Task: estimate the r2SCAN result for an O atom (bonded to 1 In and 2 Ga; 3.84 Å from the defect) at interstitial H (charge +1; as a hydroxyl; nearest metals In at 2.5 Å, In at 2.6 Å, In at 2.8 Å, Ga at 2.9 Å and In at 3.0 Å) in amorphous In-Ga oxide (In:Ga = 2:1) (remark: not checked against measurements; a learned potential made the glass; includes a lasting rearrangement of the glass; without the cell's charged background, about 0.2 eV higher per unit of positive charge; with the core hole its sign may differ).
Answer: initial-state O 1s core-level binding energy shift relative to the O average in the defect-free film 0.11 eV and initial-state O 1s core-level binding energy shift relative to the same atom in the defect-free structure 0.05 eV

Task: estimate the r2SCAN result for an O atom (bonded to 2 In and 1 Zn; to 2 In and 2 Zn without the defect; 3.75 Å from the defect) at interstitial H (charge -1; as a hydroxyl; nearest metals Zn at 2.1 Å, Zn at 2.3 Å, Zn at 2.4 Å, In at 2.5 Å and In at 2.7 Å) in amorphous In-Ga-Zn oxide (In:Ga:Zn = 2:1:3) (remark: not checked against measurements; a learned potential made the glass; the structure isn't a minimum in HSE06; metals trap two of the electrons, and in HSE06 such forms are almost never as stable as charge +1; includes a lasting rearrangement of the glass; without the cell's charged background, about 0.2 eV higher per unit of positive charge; with the core hole its sign may differ).
Answer: initial-state O 1s core-level binding energy shift relative to the O average in the defect-free film -0.39 eV and initial-state O 1s core-level binding energy shift relative to the same atom in the defect-free structure -0.23 eV